{"formula": "Cs2SiCl6", "sg": "Fm-3m, no. 225", "xc": "PBEsol", "static dielectric constant": 5.5}
{"formula": "Rb3LuBrCl5", "sg": "P1, no. 1", "xc": "PBEsol", "static dielectric constant": 6.8}
{"formula": "CaZrPbO5", "sg": "P-1, no. 2", "xc": "PBEsol", "static dielectric constant": 34.7}
{"formula": "BaAlSnH", "sg": "P3m1", "xc": "PBEsol", "remark": "doubtful", "static dielectric constant": 20.7}
{"formula": "NaMgZnBO3Br2", "sg": "R3, no. 146", "xc": "PBEsol", "static dielectric constant": 6.3}
{"formula": "ZnIn2SiO6", "sg": "R-3", "xc": "PBEsol", "static dielectric constant": 21.6}
{"formula": "MgZn3Se2Te2", "sg": "C2, no. 5", "xc": "r2SCAN", "static dielectric constant": 9.4}
{"formula": "Na4SeS3", "sg": "P3m1, no. 156", "xc": "PBEsol", "remark": "doubtful", "static dielectric constant": 8.4}
{"formula": "MgZn4SeTe4", "sg": "Imm2", "case": "on the lattice of CdZn4SeTe4", "xc": "r2SCAN", "static dielectric constant": 9.9}
{"formula": "BaSr3CaO5", "sg": "Cm, no. 8", "xc": "PBEsol", "static dielectric constant": 29.0}
{"formula": "CaCl4", "sg": "P-1, no. 2", "xc": "r2SCAN", "static dielectric constant": 9.0}
{"formula": "Lu2In2GaN5", "sg": "R-3m", "xc": "r2SCAN+D3(BJ)", "static dielectric constant": 40.4}
{"formula": "CdN6", "sg": "C2, no. 5", "case": "+2.4% axial strain along [100] at fixed cross-section", "xc": "r2SCAN", "static dielectric constant": 8.2}
{"formula": "Sr3Ca5N4F4", "sg": "Cm, no. 8", "xc": "PBEsol", "static dielectric constant": 21.9}
{"formula": "CdIn2SiO6", "sg": "R3, no. 146", "case": "fixed ZnIn2SiO6 cell", "xc": "PBEsol", "static dielectric constant": 12.3}
{"formula": "K2Bi2O5", "sg": "P1, no. 1", "xc": "r2SCAN", "static dielectric constant": 10.7}